Rh(CH$_{2}$CHCH$_{2}$)$_{3}$(a) → Rh(CH$_{2}$CHCH$_{2}$)$_{2}$(a) + CH$_{2}$CHCH$_{2}$(a) on oxygen-precovered rhodium (211) at 7.9 O nm⁻², 1.78 nm² cell by optB88-vdW//rev-vdW-DF2 (remark: the same calculation in rev-vdW-DF2 missed its lab check on clean surfaces' barriers) => energy barrier for the surface reaction from the adsorbed initial state 0.26 eV, apparent activation energy relative to the gas-phase reactant -1.72 eV
single Ni atom adsorbed on the Se side of free-standing 2H Janus MoSSe monolayer by r2SCAN+rVV10 => favoured charge state q for E$_{F}$ in the middle of the gap 0.00 e